At the HSE06 level, Li5Ni3Sn2O10 (No. 1) shows a net magnetic moment of 0.00 μB per atom. According to r²SCAN, Cu2HfIn (No. 225) has a net magnetic moment of 0.00 μB per atom. According to r²SCAN, Ca3Ni4B4N3 (No. 139) has a net magnetic moment of 0.00 μB per atom. At the r²SCAN level, Li2FePd3 (No. 65) shows a net magnetic moment of 0.67 μB per atom.